First-principles data

Compound; Case; Method; Remark; q(EF = E_VBM), 4H-SiC [e]; q at EF = E_CBM (4H-SiC) [e]
near-interface C interstitial in nitrided SiO2/4H-SiC on the polar faces; 5.4 Å into the 4H-SiC from interface 2, the C face, (000-1), of 4H-SiC against nitrided SiO2, bonded to 1 C + 2 Si at charge +2, bonded to 4 Si at charge -2; HSE06; "one site in one model; shallow levels aren't counted; the defect moves or rebonds away from this site; its depth differs with its charge"; 2; -2